According to LAK on r2SCAN geometries, an O atom (bonded to 1 Ga and 3 Zn; 3.43 Å from the defect) at an O vacancy holding one H (charge -1; as H on metal; the missing O was bonded to 3 In and 1 Ga; nearest metals Ga at 1.5 Å, Zn at 1.9 Å, Ga at 2.2 Å, Zn at 3.2 Å and Ga at 3.3 Å) in am-InGaZnO4 (remark: such values missed their lab check; a learned potential made the glass; metals trap two of the electrons, and in HSE06 such forms are almost never as stable as charge +1) has a quadrupole coupling C_Q of ¹⁷O of -2.30 MHz.